DFT results

[r2SCAN + transition-state theory with r2SCAN vibrations] Ni adatom on Ni/Si-terminated fluorite NiSi2(331), non-reconstructed surface, lowest-γ termination (remark: this method missed its lab check on pure metals' adatoms; a lower path may exist; this ideal face wouldn't be stable in equilibrium): log₁₀(D⊥ / cm² s⁻¹) of the defect at 300 °C, perpendicular to [-110] = -22.2
[a mean-field microkinetic model on optB88-vdW//rev-vdW-DF2 (worse than guessing on published processes)] thermally driven atomic layer deposition of RhSi on RhSi(011) (MnP prototype, b < a < c, Si termination) with the RhF6 half-cycle followed by the Si3H8 half-cycle, doses: 10 Pa for 2 s then 100 Pa for 10 s, with 5 s purges (remark: this model missed its lab check; some by-products' volatility is assumed; saturation is unsure, as dense layers rebuild the surface; self-limited growth; the amount may depend on the film's assumed reach): net number of Rh atoms deposited per unit area per cycle at 100 °C = 7.4 atoms/nm², net number of Si atoms deposited per unit area per cycle at 100 °C = 9.9 atoms/nm², net number of Rh atoms deposited per unit area per cycle at 200 °C = 9.7 atoms/nm², net number of Si atoms deposited per unit area per cycle at 200 °C = 13 atoms/nm², net number of Rh atoms deposited per unit area per cycle at 300 °C = 11 atoms/nm², net number of Si atoms deposited per unit area per cycle at 300 °C = 15 atoms/nm²
[PBE0-D3(BJ)//ωB97X-D3(BJ)] gas-phase dissociative electron attachment e⁻ + SiHEt3 → SiEt3 + H⁻ (remark: not checked against measurements): Eth (thermochemical, 0 K) = 3.20 eV
[r2SCAN on r2SCAN+rVV10 geometries] Ru(0001) with one hcp-bound O atom per four top-layer Ru atoms (2×2 periodicity), Si atom (bonded to 4 C) of intact adsorbed SiMe4, adsorbed at a surface density of 0.99 × 10¹⁴ per cm² (remark: the hole is probably overscreened in this small cell): q_Bader(Si) with the core hole (hole charge included) = 1.83 e, extra electrons in the adsorbate's Bader volumes with the core hole relative to the ground state (overestimate of charge transfer) = 0.26